First-principles data

We ran DFT-r2SCAN on RbK2Ag3C6 in C2/m, No. 12 and found that its average bond length from K to its 8 closest atoms is 3.113 angstrom and its average bond length from Rb to its 8 closest atoms is 3.170 angstrom.